formula, symmetry, functional, "abs. cross section per particle volume (small sphere in water, 400–700 nm) [μm²/μm³]", "abs. cross section per particle volume (small sphere in water, 700–1350 nm) [μm²/μm³]"
rhombohedral Fe6CN, "R-3, #148", r²SCAN, 14, 5.1